ZrZn3 (space group #194), Nb_Zr, 1-in-6 replacement | EV93 | N(E) within ~0.4 eV of EF 0.396 states/eV per atom
D019 Ti3Al, (10-10) slab, thickness t = 4.9 Å | rVV10 | work function φ 3.8 eV
BaSrMgPd (space group #160), (11-20) slab, thickness t = 9.1 Å | r²SCAN+SOC | surface formation energy 0.5 J/m2
BaAgAuF12 (space group #25) | rev-vdW-DF2 | formation energy -1.5 eV atom⁻¹
Pt2NiAl3 (space group #115), Fe_Al (site 1 of 3), 1-in-12 replacement | r²SCAN | unit-cell parameter a 4.067 Å | cell parameter along the c axis 5.966 Å | average bond length at the dopant site (4 nearest neighbors) 2.526 Å | per-atom volume change ΔV/V0 -0.063 %
YbRu2Si2 (space group #139), (100) slab, thickness t = 8.3 Å | BEEF-vdW (remark: doubtful: it includes the strain energy of another functional's geometry) | surface formation energy 2.0 J/m2
Pt2Co3Ni2Al7 (space group P2/m) | HSE06 | N(E) within ~0.4 eV of EF 0.178 states/eV per atom | spin polarization around the Fermi energy 14.69 % | highest spin magnetic moment among all atomic sites 1.477 μ_B
TiAgAl2 (space group I-4m2), (100) surface, 5.8 Å film | PBEsol+SOC | surface formation energy 1.8 J/m2
ceria (CeO2), neutral Zn_i, supercell of 24 atoms | PBEsol | net spin magnetisation per cell 1.968 μ_B | highest spin magnetic moment among all atomic sites 0.334 μ_B
SrCu2O4 (space group #88), Ni_Cu, 1-in-8 replacement | HSE06 | unit-cell parameter a 5.968 Å | cell parameter along the c axis 9.410 Å | average bond length at the dopant site (4 nearest neighbors) 1.814 Å | per-atom volume change ΔV/V0 0.027 %
LuBiO4 (space group #14), (100) slab, thickness t = 7.6 Å | HSE06 | theoretical direct band gap 1.958 eV
La2Si2O7 (space group #1) | PBEsol | theoretical widest gap in the density of states around EF 4.545 eV | theoretical energy separation between the highest filled and lowest empty states 4.545 eV
CsNa2TaSe2S2 (space group #42) | B1WC | theoretical energy band gap 3.2 eV
SnTe3 (space group #129) | PBEsol | formation energy -0.1 eV atom⁻¹
Mg2NiAg (space group #225), neutral Vac_Ni, supercell size: 32 atoms, reference: pure elements | PBEsol | defect formation enthalpy ΔHf 0.2 eV
Co2ZnSi (space group Fm-3m), (110) surface, 5.9 Å film | PBEsol | surface formation energy 2.0 J/m2